Calculated properties

Formula, Symmetry, Method, Remark, Mixing enthalpy with respect to R3m Bi3SbSe2Te4 and R3m As3SbSe2Te4 [meV atom⁻¹]
BiAs5Sb2Se4Te8, Pm, r²SCAN+D3(BJ), "doubtful: the cells may differ in a second way, such as a distortion that only some of them made, so their differences needn't come from the stated change", 15.18